Simulation summary

Al2NP in No. 156 by LDA (remark: without LO-TO splitting) → highest-frequency Γ mode without LO–TO splitting 652 cm-1
BaCl2 in No. 62, -3.6% biaxial strain parallel to (001) by LDA → calculated E_g^dir 4.442 eV